Relaxed structures from a DFT study of these cases:
- a 2-atom Pd cluster on bare InP(110)
- a single Pd adatom on bare InP(110)
- a 3-atom Pd cluster on bare InP(110)

They can include metastable forms and reference structures, such as a clean host or a free molecule. Learned potentials proposed many of the starting structures, and made any amorphous part.

A slab (In30P30Pd), relaxed in r2SCAN+rVV10 with the first 24 atoms held:
61
Lattice="12.4857 0 0 0 11.7716 0 0 0 27.3" pbc="T T F"
P 2.081 1.657 2.001
P 6.243 1.657 2.001
P 10.405 1.657 2.001
P 2.081 7.543 2.001
P 6.243 7.543 2.001
P 10.405 7.543 2.001
In 0 0.414 2.651
In 4.162 0.414 2.651
In 8.324 0.414 2.651
In 0 6.3 2.651
In 4.162 6.3 2.651
In 8.324 6.3 2.651
In 2.081 2.927 4.232
In 6.243 2.927 4.232
In 10.405 2.927 4.232
In 2.081 8.813 4.232
In 6.243 8.813 4.232
In 10.405 8.813 4.232
P 0 4.406 4.312
P 4.162 4.406 4.312
P 8.324 4.406 4.312
P 0 10.292 4.312
P 4.162 10.292 4.312
P 8.324 10.292 4.312
In 0.014 0.003 6.392
In 4.162 0.036 6.375
In 8.31 0.003 6.392
P 2.077 1.522 6.4
P 6.247 1.522 6.4
P 10.405 1.482 6.367
In 4.162 5.887 6.395
In 8.332 5.879 6.408
In 12.477 5.879 6.408
P 2.079 7.382 6.39
P 6.245 7.382 6.389
P 10.405 7.389 6.383
In 10.406 2.816 8.541
P -0.001 4.426 8.495
P 4.162 4.383 8.477
P 8.325 4.425 8.495
In 2.092 8.841 8.509
In 6.233 8.841 8.509
P 4.162 10.321 8.45
P 8.335 10.278 8.462
P 12.475 10.278 8.462
In 2.051 2.917 8.583
In 6.273 2.917 8.582
In 10.405 8.764 8.564
Pd 10.408 5.335 9.681
In 0.007 0.374 10.149
In 4.162 0.416 10.142
In 8.319 0.375 10.149
In 4.163 6.283 10.099
In 0.185 6.393 10.287
In 8.141 6.39 10.284
P 2.075 1.636 10.806
P 6.25 1.636 10.806
P 10.405 1.602 10.805
P 10.405 7.582 10.837
P 2.203 7.666 10.814
P 6.124 7.665 10.814

A slab (In30P30Pd), relaxed in r2SCAN+rVV10 with the first 24 atoms held:
61
Lattice="12.4857 0 0 0 11.7716 0 0 0 27.3" pbc="T T F"
P 2.081 1.657 2.001
P 6.243 1.657 2.001
P 10.405 1.657 2.001
P 2.081 7.543 2.001
P 6.243 7.543 2.001
P 10.405 7.543 2.001
In 0 0.414 2.651
In 4.162 0.414 2.651
In 8.324 0.414 2.651
In 0 6.3 2.651
In 4.162 6.3 2.651
In 8.324 6.3 2.651
In 2.081 2.927 4.232
In 6.243 2.927 4.232
In 10.405 2.927 4.232
In 2.081 8.813 4.232
In 6.243 8.813 4.232
In 10.405 8.813 4.232
P 0 4.406 4.312
P 4.162 4.406 4.312
P 8.324 4.406 4.312
P 0 10.292 4.312
P 4.162 10.292 4.312
P 8.324 10.292 4.312
In 4.163 6.001 6.312
In 4.163 0.003 6.39
P 2.073 1.478 6.374
P 6.252 1.478 6.374
P 10.405 1.503 6.391
In 8.335 5.882 6.4
In 12.476 5.881 6.4
P 2.045 7.413 6.386
P 6.281 7.413 6.385
P 10.406 7.405 6.407
In 8.335 11.759 6.402
In 12.475 11.759 6.403
P 4.161 4.427 8.294
P 4.162 10.228 8.414
In 2.055 2.898 8.499
In 6.266 2.899 8.499
In 10.404 2.925 8.544
P 0 4.397 8.486
P 8.323 4.397 8.486
P 0.011 10.314 8.511
P 8.313 10.313 8.51
In 2.067 8.785 8.571
In 6.257 8.785 8.571
In 10.405 8.833 8.574
In 4.161 6.179 10.114
In 0.01 6.298 10.146
In 8.313 6.298 10.146
In 4.161 0.208 10.19
In 0.009 0.456 10.173
In 8.314 0.456 10.172
Pd 4.159 3.054 10.222
P 10.404 1.704 10.797
P 2.112 7.5 10.781
P 6.211 7.5 10.781
P 10.405 7.53 10.782
P 2.16 1.593 10.859
P 6.163 1.594 10.857

A slab (In30P30Pd), relaxed in PBEsol with the first 24 atoms held:
61
Lattice="12.4857 0 0 0 11.7716 0 0 0 27.3" pbc="T T F"
P 2.081 1.657 2.001
P 6.243 1.657 2.001
P 10.405 1.657 2.001
P 2.081 7.543 2.001
P 6.243 7.543 2.001
P 10.405 7.543 2.001
In 0 0.414 2.651
In 4.162 0.414 2.651
In 8.324 0.414 2.651
In 0 6.3 2.651
In 4.162 6.3 2.651
In 8.324 6.3 2.651
In 2.081 2.927 4.232
In 6.243 2.927 4.232
In 10.405 2.927 4.232
In 2.081 8.813 4.232
In 6.243 8.813 4.232
In 10.405 8.813 4.232
P 0 4.406 4.312
P 4.162 4.406 4.312
P 8.324 4.406 4.312
P 0 10.292 4.312
P 4.162 10.292 4.312
P 8.324 10.292 4.312
In 0.013 0.008 6.385
In 4.162 0.044 6.366
In 8.311 0.008 6.385
P 2.075 1.525 6.394
P 6.249 1.524 6.394
P 10.405 1.484 6.361
In 4.162 5.894 6.386
In 8.333 5.887 6.396
In 12.477 5.886 6.396
P 2.079 7.383 6.382
P 6.245 7.383 6.382
P 10.405 7.391 6.375
P 4.162 10.323 8.436
P 8.337 10.275 8.45
P 12.473 10.275 8.45
In 10.405 2.813 8.532
P 4.162 4.378 8.456
P 8.335 4.429 8.479
P 12.475 4.429 8.48
In 2.092 8.846 8.493
In 6.232 8.845 8.493
In 2.046 2.921 8.569
In 6.278 2.921 8.568
In 10.405 8.761 8.551
Pd 10.407 5.358 9.619
In 0.006 0.388 10.114
In 4.162 0.433 10.104
In 8.318 0.388 10.114
In 4.162 6.292 10.055
In 0.196 6.399 10.241
In 8.129 6.397 10.239
P 2.074 1.643 10.788
P 6.25 1.643 10.788
P 10.405 1.605 10.792
P 10.404 7.55 10.809
P 2.209 7.671 10.794
P 6.117 7.67 10.794

A slab (In30P30Pd), relaxed in rev-vdW-DF2 with the first 24 atoms held:
61
Lattice="12.4857 0 0 0 11.7716 0 0 0 27.3" pbc="T T F"
P 2.081 1.657 2.001
P 6.243 1.657 2.001
P 10.405 1.657 2.001
P 2.081 7.543 2.001
P 6.243 7.543 2.001
P 10.405 7.543 2.001
In 0 0.414 2.651
In 4.162 0.414 2.651
In 8.324 0.414 2.651
In 0 6.3 2.651
In 4.162 6.3 2.651
In 8.324 6.3 2.651
In 2.081 2.927 4.232
In 6.243 2.927 4.232
In 10.405 2.927 4.232
In 2.081 8.813 4.232
In 6.243 8.813 4.232
In 10.405 8.813 4.232
P 0 4.406 4.312
P 4.162 4.406 4.312
P 8.324 4.406 4.312
P 0 10.292 4.312
P 4.162 10.292 4.312
P 8.324 10.292 4.312
In 4.162 0.033 6.404
P 2.075 1.532 6.431
P 6.249 1.532 6.43
P 10.405 1.49 6.396
In 4.162 5.881 6.425
In 8.335 5.872 6.438
In 12.474 5.872 6.438
P 2.078 7.388 6.418
P 6.246 7.388 6.418
P 10.405 7.399 6.414
In 0.013 11.766 6.423
In 8.311 11.766 6.423
P 4.162 4.382 8.528
P 4.162 10.328 8.505
P 8.339 10.279 8.52
P 12.471 10.279 8.52
In 10.405 2.799 8.603
In 2.046 2.9 8.649
In 6.277 2.9 8.648
P 8.332 4.433 8.553
P 12.477 4.434 8.553
In 10.405 8.737 8.635
In 2.091 8.827 8.569
In 6.233 8.827 8.569
Pd 10.408 5.344 9.787
In 4.162 0.408 10.246
In 4.162 6.271 10.194
In 0.005 0.363 10.253
In 8.319 0.364 10.253
In 0.202 6.384 10.406
In 8.123 6.381 10.404
P 10.405 1.629 10.917
P 2.073 1.661 10.921
P 6.251 1.661 10.921
P 2.215 7.698 10.924
P 6.111 7.696 10.924
P 10.404 7.593 10.953

A slab (In30P30Pd), relaxed in r2SCAN+rVV10 with the first 24 atoms held:
61
Lattice="12.4857 0 0 0 11.7716 0 0 0 27.3" pbc="T T F"
P 2.081 1.657 2.001
P 6.243 1.657 2.001
P 10.405 1.657 2.001
P 2.081 7.543 2.001
P 6.243 7.543 2.001
P 10.405 7.543 2.001
In 0 0.414 2.651
In 4.162 0.414 2.651
In 8.324 0.414 2.651
In 0 6.3 2.651
In 4.162 6.3 2.651
In 8.324 6.3 2.651
In 2.081 2.927 4.232
In 6.243 2.927 4.232
In 10.405 2.927 4.232
In 2.081 8.813 4.232
In 6.243 8.813 4.232
In 10.405 8.813 4.232
P 0 4.406 4.312
P 4.162 4.406 4.312
P 8.324 4.406 4.312
P 0 10.292 4.312
P 4.162 10.292 4.312
P 8.324 10.292 4.312
In 0 0.01 6.393
In 4.16 0.016 6.396
In 8.326 0.016 6.395
P 2.079 1.51 6.398
P 10.407 1.51 6.398
P 6.244 1.551 6.352
In 0 5.877 6.395
In 4.167 5.896 6.395
In 8.318 5.896 6.395
P 2.074 7.376 6.382
P 6.243 7.4 6.403
P 10.411 7.377 6.382
Pd 6.238 0.492 8.502
P 0 4.398 8.481
P 4.126 4.443 8.508
P 8.36 4.443 8.508
In 2.059 8.775 8.542
In 10.426 8.776 8.542
P 0 10.286 8.468
P 4.133 10.26 8.5
P 8.352 10.26 8.498
In 2.078 2.91 8.562
In 10.407 2.91 8.561
In 6.243 8.801 8.582
In 6.243 3.084 8.659
In 12.484 0.397 10.138
In 4.075 0.357 10.229
In 8.407 0.357 10.227
In 0 6.279 10.156
In 4.144 6.333 10.175
In 8.341 6.333 10.175
P 2.043 1.676 10.813
P 10.44 1.676 10.813
P 6.243 7.544 10.824
P 2.055 7.56 10.807
P 10.43 7.56 10.807
P 6.241 1.521 10.873

A slab (In30P30Pd), relaxed in PBEsol with the first 24 atoms held:
61
Lattice="12.4857 0 0 0 11.7716 0 0 0 27.3" pbc="T T F"
P 2.081 1.657 2.001
P 6.243 1.657 2.001
P 10.405 1.657 2.001
P 2.081 7.543 2.001
P 6.243 7.543 2.001
P 10.405 7.543 2.001
In 0 0.414 2.651
In 4.162 0.414 2.651
In 8.324 0.414 2.651
In 0 6.3 2.651
In 4.162 6.3 2.651
In 8.324 6.3 2.651
In 2.081 2.927 4.232
In 6.243 2.927 4.232
In 10.405 2.927 4.232
In 2.081 8.813 4.232
In 6.243 8.813 4.232
In 10.405 8.813 4.232
P 0 4.406 4.312
P 4.162 4.406 4.312
P 8.324 4.406 4.312
P 0 10.292 4.312
P 4.162 10.292 4.312
P 8.324 10.292 4.312
In 0.001 0.017 6.384
In 4.162 0.024 6.387
In 8.325 0.024 6.387
P 2.08 1.511 6.391
P 10.407 1.511 6.391
P 6.244 1.558 6.356
In 0 5.887 6.385
In 4.169 5.904 6.385
In 8.317 5.904 6.385
P 2.075 7.379 6.374
P 6.243 7.406 6.399
P 10.411 7.379 6.374
Pd 6.239 0.478 8.475
In 2.076 2.915 8.545
In 10.41 2.915 8.545
P 0 4.401 8.464
P 4.124 4.443 8.49
P 8.362 4.443 8.49
In 2.062 8.782 8.527
In 10.424 8.782 8.527
P 0 10.287 8.452
P 4.138 10.267 8.486
P 8.348 10.267 8.485
In 6.243 3.089 8.64
In 6.243 8.808 8.572
In -0.001 0.412 10.098
In 0 6.296 10.117
In 4.144 6.346 10.136
In 8.342 6.346 10.137
In 4.063 0.372 10.19
In 8.42 0.372 10.189
P 6.242 1.518 10.82
P 2.037 1.689 10.796
P 10.446 1.689 10.795
P 6.243 7.547 10.805
P 2.056 7.568 10.786
P 10.43 7.568 10.786

A slab (In30P30Pd), relaxed in rev-vdW-DF2 with the first 24 atoms held:
61
Lattice="12.4857 0 0 0 11.7716 0 0 0 27.3" pbc="T T F"
P 2.081 1.657 2.001
P 6.243 1.657 2.001
P 10.405 1.657 2.001
P 2.081 7.543 2.001
P 6.243 7.543 2.001
P 10.405 7.543 2.001
In 0 0.414 2.651
In 4.162 0.414 2.651
In 8.324 0.414 2.651
In 0 6.3 2.651
In 4.162 6.3 2.651
In 8.324 6.3 2.651
In 2.081 2.927 4.232
In 6.243 2.927 4.232
In 10.405 2.927 4.232
In 2.081 8.813 4.232
In 6.243 8.813 4.232
In 10.405 8.813 4.232
P 0 4.406 4.312
P 4.162 4.406 4.312
P 8.324 4.406 4.312
P 0 10.292 4.312
P 4.162 10.292 4.312
P 8.324 10.292 4.312
In 0 0.007 6.422
In 4.165 0.017 6.424
In 8.322 0.017 6.424
P 2.08 1.521 6.428
P 10.406 1.521 6.428
P 6.244 1.568 6.408
In 0 5.872 6.425
In 4.168 5.895 6.422
In 8.318 5.896 6.422
P 2.073 7.388 6.411
P 6.243 7.413 6.435
P 10.413 7.388 6.411
P 0 4.406 8.537
P 0 10.294 8.523
P 8.351 10.272 8.549
Pd 6.239 0.502 8.598
In 2.078 2.895 8.626
In 10.408 2.895 8.626
P 4.116 4.463 8.565
P 8.37 4.463 8.565
In 2.06 8.762 8.605
In 6.243 8.791 8.648
In 10.426 8.762 8.605
P 4.135 10.272 8.55
In 6.243 3.105 8.736
In -0.001 0.392 10.239
In 4.069 0.345 10.337
In 8.414 0.345 10.335
In 0 6.273 10.26
In 4.141 6.337 10.284
In 8.344 6.337 10.284
P 2.041 1.706 10.926
P 10.442 1.706 10.925
P 2.051 7.595 10.921
P 6.243 7.579 10.941
P 10.435 7.596 10.921
P 6.242 1.534 10.983

A slab (In30P30Pd2), relaxed in r2SCAN+rVV10 with the first 24 atoms held:
62
Lattice="12.4857 0 0 0 11.7716 0 0 0 27.3" pbc="T T F"
P 2.081 1.657 2.001
P 6.243 1.657 2.001
P 10.405 1.657 2.001
P 2.081 7.543 2.001
P 6.243 7.543 2.001
P 10.405 7.543 2.001
In 0 0.414 2.651
In 4.162 0.414 2.651
In 8.324 0.414 2.651
In 0 6.3 2.651
In 4.162 6.3 2.651
In 8.324 6.3 2.651
In 2.081 2.927 4.232
In 6.243 2.927 4.232
In 10.405 2.927 4.232
In 2.081 8.813 4.232
In 6.243 8.813 4.232
In 10.405 8.813 4.232
P 0 4.406 4.312
P 4.162 4.406 4.312
P 8.324 4.406 4.312
P 0 10.292 4.312
P 4.162 10.292 4.312
P 8.324 10.292 4.312
P 6.246 1.372 6.281
In 4.137 5.986 6.348
P 2.066 1.472 6.374
P 10.427 1.472 6.372
In 0.001 5.896 6.405
In 8.35 5.984 6.352
P 2.054 7.448 6.417
P 6.245 7.432 6.41
P 10.433 7.448 6.416
In 0.003 11.725 6.424
In 4.113 11.722 6.423
In 8.379 11.721 6.424
In 6.236 3.067 8.086
P 4.059 4.401 8.357
P 8.421 4.391 8.363
In 2.034 2.863 8.532
In 10.452 2.863 8.528
P 0.001 4.397 8.47
P 0 10.295 8.55
In 2.097 8.816 8.635
In 6.243 8.808 8.61
In 10.385 8.815 8.636
P 4.179 10.324 8.551
P 8.306 10.326 8.552
In 12.481 0.429 10.231
In 4.216 0.452 10.24
In 8.252 0.461 10.239
In 4.184 6.162 10.185
In 8.293 6.157 10.19
In 12.481 6.272 10.162
Pd 4.831 3.173 10.318
Pd 7.615 3.19 10.328
P 2.095 1.69 10.818
P 10.38 1.69 10.809
P 2.108 7.463 10.808
P 6.24 7.473 10.789
P 10.37 7.461 10.809
P 6.234 1.537 11.396

A slab (In30P30Pd2), relaxed in r2SCAN+rVV10 with the first 24 atoms held:
62
Lattice="12.4857 0 0 0 11.7716 0 0 0 27.3" pbc="T T F"
P 2.081 1.657 2.001
P 6.243 1.657 2.001
P 10.405 1.657 2.001
P 2.081 7.543 2.001
P 6.243 7.543 2.001
P 10.405 7.543 2.001
In 0 0.414 2.651
In 4.162 0.414 2.651
In 8.324 0.414 2.651
In 0 6.3 2.651
In 4.162 6.3 2.651
In 8.324 6.3 2.651
In 2.081 2.927 4.232
In 6.243 2.927 4.232
In 10.405 2.927 4.232
In 2.081 8.813 4.232
In 6.243 8.813 4.232
In 10.405 8.813 4.232
P 0 4.406 4.312
P 4.162 4.406 4.312
P 8.324 4.406 4.312
P 0 10.292 4.312
P 4.162 10.292 4.312
P 8.324 10.292 4.312
P 2.125 1.445 6.348
P 6.211 1.441 6.349
In 0.008 0.013 6.402
In 8.327 0.009 6.405
P 10.409 1.499 6.395
In 0.043 5.942 6.365
In 4.162 5.928 6.385
In 8.28 5.946 6.362
P 10.406 7.396 6.42
P 2.092 7.452 6.415
P 6.232 7.455 6.417
In 4.167 11.687 6.426
P 0.1 4.346 8.326
P 8.218 4.354 8.324
P 4.16 4.43 8.44
In 2.148 2.88 8.458
In 6.172 2.881 8.457
In 10.4 3.04 8.487
In 10.409 9.089 8.52
P 4.163 10.242 8.549
P 0.049 10.425 8.597
P 8.281 10.419 8.596
In 2.042 8.768 8.651
In 6.284 8.768 8.655
Pd 10.404 6.583 8.822
In 4.155 0.415 10.152
In 0.005 0.633 10.204
In 8.308 0.629 10.2
In 4.162 6.275 10.169
In 0.149 5.88 10.354
In 8.174 5.876 10.361
P 2.144 1.782 10.785
P 6.171 1.777 10.782
P 10.398 1.897 10.842
P 2.058 7.442 10.842
P 6.266 7.442 10.847
Pd 10.402 4.298 11.105
P 10.407 6.692 11.286

A slab (In30P30Pd2), relaxed in PBEsol with the first 24 atoms held:
62
Lattice="12.4857 0 0 0 11.7716 0 0 0 27.3" pbc="T T F"
P 2.081 1.657 2.001
P 6.243 1.657 2.001
P 10.405 1.657 2.001
P 2.081 7.543 2.001
P 6.243 7.543 2.001
P 10.405 7.543 2.001
In 0 0.414 2.651
In 4.162 0.414 2.651
In 8.324 0.414 2.651
In 0 6.3 2.651
In 4.162 6.3 2.651
In 8.324 6.3 2.651
In 2.081 2.927 4.232
In 6.243 2.927 4.232
In 10.405 2.927 4.232
In 2.081 8.813 4.232
In 6.243 8.813 4.232
In 10.405 8.813 4.232
P 0 4.406 4.312
P 4.162 4.406 4.312
P 8.324 4.406 4.312
P 0 10.292 4.312
P 4.162 10.292 4.312
P 8.324 10.292 4.312
P 2.114 1.44 6.34
P 6.211 1.44 6.34
In 0.001 0.001 6.405
In 8.323 0.001 6.405
P 10.405 1.49 6.379
In 4.162 5.939 6.375
In 0.043 5.957 6.353
In 8.281 5.957 6.353
P 10.405 7.406 6.407
P 2.093 7.46 6.413
P 6.231 7.46 6.414
In 4.162 11.698 6.414
P 0.104 4.347 8.305
P 8.22 4.348 8.306
In 2.154 2.878 8.441
In 6.17 2.878 8.441
In 10.405 3.035 8.441
P 4.162 4.43 8.421
In 10.405 9.04 8.524
P 4.162 10.251 8.531
In 2.041 8.787 8.639
In 6.282 8.788 8.639
P 0.029 10.415 8.598
P 8.295 10.415 8.598
Pd 10.404 6.5 8.723
In 4.162 0.43 10.118
In 4.162 6.29 10.123
In 8.326 0.661 10.165
In 12.483 0.661 10.165
In 0.173 5.905 10.299
In 8.15 5.906 10.3
P 2.148 1.787 10.764
P 6.175 1.787 10.763
P 10.405 1.947 10.834
P 2.067 7.458 10.828
P 6.257 7.459 10.828
Pd 10.405 4.34 10.944
P 10.405 6.733 11.169

A slab (In30P30Pd2), relaxed in rev-vdW-DF2 with the first 24 atoms held:
62
Lattice="12.4857 0 0 0 11.7716 0 0 0 27.3" pbc="T T F"
P 2.081 1.657 2.001
P 6.243 1.657 2.001
P 10.405 1.657 2.001
P 2.081 7.543 2.001
P 6.243 7.543 2.001
P 10.405 7.543 2.001
In 0 0.414 2.651
In 4.162 0.414 2.651
In 8.324 0.414 2.651
In 0 6.3 2.651
In 4.162 6.3 2.651
In 8.324 6.3 2.651
In 2.081 2.927 4.232
In 6.243 2.927 4.232
In 10.405 2.927 4.232
In 2.081 8.813 4.232
In 6.243 8.813 4.232
In 10.405 8.813 4.232
P 0 4.406 4.312
P 4.162 4.406 4.312
P 8.324 4.406 4.312
P 0 10.292 4.312
P 4.162 10.292 4.312
P 8.324 10.292 4.312
In 0.001 0.008 6.431
In 8.324 0.007 6.432
P 2.12 1.453 6.377
P 6.205 1.453 6.377
P 10.405 1.512 6.425
In 0.039 5.94 6.393
In 4.162 5.924 6.415
In 8.284 5.941 6.392
P 2.091 7.462 6.446
P 6.232 7.463 6.447
P 10.405 7.409 6.469
In 4.163 11.682 6.455
P 0.097 4.357 8.386
P 8.225 4.358 8.386
In 2.147 2.863 8.521
In 6.176 2.864 8.521
P 4.161 4.435 8.496
In 10.403 3.021 8.56
In 10.406 9.091 8.592
P 4.162 10.249 8.602
In 2.043 8.755 8.715
In 6.282 8.754 8.716
P 0.056 10.435 8.651
P 8.268 10.433 8.651
Pd 10.402 6.558 8.91
In 4.16 0.409 10.254
In 0.016 0.628 10.311
In 8.305 0.626 10.31
In 4.162 6.268 10.268
In 0.168 5.868 10.451
In 8.154 5.864 10.455
P 2.154 1.814 10.896
P 6.168 1.813 10.895
P 10.402 1.917 10.958
P 2.058 7.473 10.958
P 6.265 7.471 10.96
Pd 10.403 4.309 11.229
P 10.405 6.713 11.378

A slab (In30P30Pd3), relaxed in r2SCAN+rVV10 with the first 24 atoms held:
63
Lattice="12.4857 0 0 0 11.7716 0 0 0 27.3" pbc="T T F"
P 2.081 1.657 2.001
P 6.243 1.657 2.001
P 10.405 1.657 2.001
P 2.081 7.543 2.001
P 6.243 7.543 2.001
P 10.405 7.543 2.001
In 0 0.414 2.651
In 4.162 0.414 2.651
In 8.324 0.414 2.651
In 0 6.3 2.651
In 4.162 6.3 2.651
In 8.324 6.3 2.651
In 2.081 2.927 4.232
In 6.243 2.927 4.232
In 10.405 2.927 4.232
In 2.081 8.813 4.232
In 6.243 8.813 4.232
In 10.405 8.813 4.232
P 0 4.406 4.312
P 4.162 4.406 4.312
P 8.324 4.406 4.312
P 0 10.292 4.312
P 4.162 10.292 4.312
P 8.324 10.292 4.312
In 0.005 0.079 6.348
P 2.107 7.342 6.326
P 10.385 7.341 6.324
In 4.144 0 6.41
P 6.246 1.474 6.391
P 10.413 1.547 6.415
P 2.079 1.551 6.412
In 0.003 5.887 6.409
In 4.198 5.869 6.399
In 8.294 5.866 6.403
P 6.246 7.422 6.41
In 8.351 11.765 6.414
P 0.005 10.102 8.278
In 6.238 2.927 8.524
In 1.974 3.071 8.505
In 10.502 3.062 8.519
P 4.163 4.398 8.49
P 8.316 4.394 8.494
P 4.101 10.294 8.518
P 8.391 10.284 8.519
In 2.168 8.572 8.572
In 10.329 8.57 8.568
In 6.244 8.883 8.575
P 12.478 4.766 8.704
In 4.055 6.479 9.992
In 8.432 6.467 10.007
In 12.478 0.191 10.097
In 4.154 0.477 10.126
In 8.33 0.47 10.128
Pd 1.324 6.533 10.175
Pd 11.15 6.541 10.178
Pd 0.007 9.202 10.416
P 1.972 1.659 10.672
P 10.503 1.653 10.692
P 6.243 7.536 10.75
P 6.241 1.687 10.793
In 0.025 3.853 11.62
P 1.007 7.809 12.093
P 11.44 7.847 12.086

A slab (In30P30Pd3), relaxed in r2SCAN+rVV10 with the first 24 atoms held:
63
Lattice="12.4857 0 0 0 11.7716 0 0 0 27.3" pbc="T T F"
P 2.081 1.657 2.001
P 6.243 1.657 2.001
P 10.405 1.657 2.001
P 2.081 7.543 2.001
P 6.243 7.543 2.001
P 10.405 7.543 2.001
In 0 0.414 2.651
In 4.162 0.414 2.651
In 8.324 0.414 2.651
In 0 6.3 2.651
In 4.162 6.3 2.651
In 8.324 6.3 2.651
In 2.081 2.927 4.232
In 6.243 2.927 4.232
In 10.405 2.927 4.232
In 2.081 8.813 4.232
In 6.243 8.813 4.232
In 10.405 8.813 4.232
P 0 4.406 4.312
P 4.162 4.406 4.312
P 8.324 4.406 4.312
P 0 10.292 4.312
P 4.162 10.292 4.312
P 8.324 10.292 4.312
P 10.369 1.423 6.343
In 4.173 0.031 6.391
P 2.073 1.49 6.394
P 6.288 1.461 6.363
In 4.221 5.924 6.377
In 8.31 5.923 6.387
In 12.448 5.968 6.356
P 2.116 7.399 6.39
P 10.382 7.442 6.406
P 6.253 7.462 6.422
In -0.001 11.747 6.432
In 8.321 11.683 6.431
P 12.362 4.323 8.271
In 10.306 2.864 8.439
P 4.25 4.365 8.373
In 2.154 9.09 8.426
In 6.299 2.896 8.484
In 2.072 3.043 8.472
P 8.31 4.446 8.453
In 10.413 8.711 8.647
In 6.212 8.821 8.639
P 8.349 10.253 8.572
P 4.225 10.469 8.59
Pd 1.843 6.521 8.734
P 12.444 10.424 8.679
Pd 0.207 8.419 10.114
In 8.332 0.432 10.178
In 4.149 0.669 10.223
In 12.477 0.665 10.221
In 8.213 6.294 10.188
In 4.11 6.092 10.251
In 12.105 5.617 10.433
P 6.309 1.78 10.804
P 10.334 1.823 10.792
P 6.115 7.506 10.828
P 2.065 1.97 10.853
P 10.367 7.366 10.934
Pd 1.933 4.384 11.087
P 1.811 6.8 11.22

A slab (In30P30Pd3), relaxed in PBEsol with the first 24 atoms held:
63
Lattice="12.4857 0 0 0 11.7716 0 0 0 27.3" pbc="T T F"
P 2.081 1.657 2.001
P 6.243 1.657 2.001
P 10.405 1.657 2.001
P 2.081 7.543 2.001
P 6.243 7.543 2.001
P 10.405 7.543 2.001
In 0 0.414 2.651
In 4.162 0.414 2.651
In 8.324 0.414 2.651
In 0 6.3 2.651
In 4.162 6.3 2.651
In 8.324 6.3 2.651
In 2.081 2.927 4.232
In 6.243 2.927 4.232
In 10.405 2.927 4.232
In 2.081 8.813 4.232
In 6.243 8.813 4.232
In 10.405 8.813 4.232
P 0 4.406 4.312
P 4.162 4.406 4.312
P 8.324 4.406 4.312
P 0 10.292 4.312
P 4.162 10.292 4.312
P 8.324 10.292 4.312
In 0.039 0.098 6.332
P 2.098 7.346 6.309
P 10.366 7.338 6.316
In 4.142 0.03 6.395
P 6.258 1.474 6.379
P 10.418 1.526 6.389
P 2.082 1.601 6.445
In 4.176 5.869 6.392
In 8.28 5.859 6.402
In 12.468 5.897 6.402
P 6.233 7.41 6.397
In 8.358 11.755 6.412
P 0.026 10.091 8.233
In 6.208 2.913 8.509
In 10.477 3.024 8.478
P 4.134 4.405 8.49
P 8.296 4.358 8.47
In 2.213 8.654 8.498
In 6.284 8.881 8.536
P 4.156 10.313 8.482
P 8.434 10.252 8.503
In 1.912 3.115 8.584
In 10.395 8.544 8.568
P 12.386 4.835 8.735
Pd 1.483 6.488 9.894
In 8.485 6.424 9.967
In 4.142 6.506 9.962
In 12.454 0.126 10.061
In 4.11 0.493 10.1
In 8.288 0.452 10.08
Pd 11.186 6.48 10.242
Pd 0.081 9.061 10.325
P 10.479 1.597 10.644
P 1.913 1.629 10.699
P 6.313 7.551 10.717
P 6.215 1.679 10.772
In 12.288 3.785 11.551
P 0.491 7.097 11.874
P 11.166 8.13 11.96

A slab (In30P30Pd3), relaxed in rev-vdW-DF2 with the first 24 atoms held:
63
Lattice="12.4857 0 0 0 11.7716 0 0 0 27.3" pbc="T T F"
P 2.081 1.657 2.001
P 6.243 1.657 2.001
P 10.405 1.657 2.001
P 2.081 7.543 2.001
P 6.243 7.543 2.001
P 10.405 7.543 2.001
In 0 0.414 2.651
In 4.162 0.414 2.651
In 8.324 0.414 2.651
In 0 6.3 2.651
In 4.162 6.3 2.651
In 8.324 6.3 2.651
In 2.081 2.927 4.232
In 6.243 2.927 4.232
In 10.405 2.927 4.232
In 2.081 8.813 4.232
In 6.243 8.813 4.232
In 10.405 8.813 4.232
P 0 4.406 4.312
P 4.162 4.406 4.312
P 8.324 4.406 4.312
P 0 10.292 4.312
P 4.162 10.292 4.312
P 8.324 10.292 4.312
In 0.001 0.078 6.378
P 6.244 1.479 6.417
P 2.077 1.564 6.448
P 10.41 1.562 6.448
In 0.001 5.877 6.438
In 4.194 5.861 6.432
In 8.289 5.861 6.432
P 10.381 7.349 6.351
P 2.103 7.352 6.352
P 6.242 7.431 6.439
In 4.139 11.764 6.444
In 8.349 11.762 6.445
P 0.009 10.101 8.347
P 4.168 4.401 8.546
P 8.314 4.398 8.544
In 6.241 2.904 8.583
In 1.967 3.067 8.583
In 10.515 3.066 8.582
In 2.165 8.551 8.63
In 10.335 8.562 8.62
In 6.244 8.872 8.632
P 4.096 10.292 8.571
P 8.394 10.29 8.576
P 12.482 4.803 8.77
In 4.059 6.467 10.108
In 8.424 6.46 10.111
In -0.001 0.203 10.195
In 4.159 0.465 10.23
In 8.331 0.465 10.233
Pd 1.325 6.518 10.276
Pd 11.15 6.531 10.272
Pd 0.008 9.203 10.507
P 1.979 1.683 10.794
P 10.509 1.685 10.795
P 6.244 1.716 10.906
P 6.243 7.581 10.873
In 0.018 3.904 11.766
P 0.994 7.794 12.209
P 11.408 7.862 12.187
